Calculated properties

| Crystal | Space group | Case | Theory | Remark | Calculated band gap E_g [eV] |
|---|---|---|---|---|---|
| MoCrAs₂P₂ | Cm | - | HSEsol | - | 0.00 |
| lithium orthoniobate (Li₃NbO₄) | I4/mmm | - | HISS+SOC | - | 3.43 |
| clinopyroxene SrCoGe₂O₆ | - | - | HSE12 | - | 4.26 |
| FeCu2In4 | Fmmm | - | PBEsol | - | 0.00 |
| tantalum tungsten silicide (TaWSi₄) | P4/mmm | (110)-oriented surface, 9.1 Å film | HSE06 | - | 0.00 |
| YScCS | P6₃mc | (112̄0)-oriented surface, 3.5 Å film | HSE06 | - | 2.03 |
| intermetallic Hf₅CoZn₄ | P4/mmm | (110)-oriented surface, 9.1 Å film | PBEsol | - | 0.00 |
| hafnium tin selenide (HfSnSe₄) | P1̄ | - | rMS-RPBEl | - | 0.00 |
| Ga₆Te₃SeS₂ | Cm | atomically thin sheet, 2 layers | HSE06+D3(BJ) | - | 2.18 |
| RhSb | Pnma | (001) surface, 15.8 Å film | r²SCAN | - | 0.00 |
| Al₂BAs₃ | I4̄m2 | (100)-oriented surface, 7.5 Å film | N12-SX | - | 0.78 |
| BaPb3SeS3 | I4/mmm | - | HSE06 | - | 1.42 |
| cesium thorium iodide (Cs₂ThI₆) | P3̄m1 | - | HISS | - | 4.35 |
| intermetallic YHf₄Ru₅ | P4/mmm | (110)-oriented surface, 4.6 Å film | HSE03 | - | 0.00 |
| Zr3Fe2Cu | P4/mmm | (110) surface, 6.6 Å film | HSE06 | - | 0.00 |
| FePb₂C₆N₆ | P3̄ | atomically thin sheet, 2 layers | TASK | doubtful | 4.33 |